Simulation summary

DFT-r2SCAN run on tetragonal ScAu8Zn4 (space group I4/mmm, No. 139) finished: elastic constant C11 = 158 GPa, elastic constant C12 = 101 GPa, elastic constant C13 = 76.8 GPa, elastic constant C33 = 124 GPa, elastic constant C44 = 21.4 GPa, elastic constant C66 = 30.6 GPa
DFT-r2SCAN run on orthorhombic Ir5PtAl6 (space group Cmmm, No. 65) finished: elastic constant C44 = 130 GPa, elastic constant C55 = 130 GPa, elastic constant C66 = 173 GPa
DFT-r2SCAN run on hexagonal Zr10In3Sb3 (space group P-62m, No. 189) finished: elastic constant C11 = 194 GPa, elastic constant C12 = 102 GPa, elastic constant C13 = 46.3 GPa, elastic constant C33 = 211 GPa, elastic constant C44 = 51.3 GPa
DFT-r2SCAN run on monoclinic Y6IrSe5 (space group C2/m, No. 12) finished: elastic constant C11 = 118 GPa, elastic constant C12 = 34.1 GPa, elastic constant C13 = 41.2 GPa, elastic constant C22 = 119 GPa, elastic constant C23 = 42.2 GPa, elastic constant C33 = 108 GPa
DFT-r2SCAN run on orthorhombic Ir2Zn2B (space group Cmcm, No. 63) finished: elastic constant C44 = 89.1 GPa, elastic constant C55 = 75.7 GPa, elastic constant C66 = 49.5 GPa
DFT-r2SCAN run on Mn4Ir2GaSi (space group P-4m2) finished: elastic constant C11 = 257 GPa, elastic constant C12 = 115 GPa, elastic constant C13 = 129 GPa, elastic constant C33 = 232 GPa, elastic constant C44 = 102 GPa, elastic constant C66 = 109 GPa
r²SCAN+U run on triclinic BaSnVF6 (space group P1, No. 1) finished: elastic constant C44 = 18.0 GPa, elastic constant C55 = 21.2 GPa, elastic constant C66 = 25.4 GPa, elastic constant C14 = -1.1 GPa, elastic constant C15 = 1.0 GPa, elastic constant C16 = -22.0 GPa
DFT-r2SCAN run on Sr6Pd2Au (space group P-31m) finished: elastic constant C11 = 38.2 GPa, elastic constant C12 = 18.9 GPa, elastic constant C13 = 18.2 GPa, elastic constant C33 = 40.2 GPa, elastic constant C44 = 12.0 GPa, elastic constant C15 = 0.8 GPa